Simulation summary

According to OFR2, SrMg2PtCd in #107 (constrained to the SrMg2PtIn lattice) has a DOS within ~0.2 eV of E_F of 0.494 states/eV per atom.

At the PET-MAD-S 1.6 (machine-learned potential) level, Tl2SbBi in I-42d shows a formation energy of 0.1 eV atom⁻¹.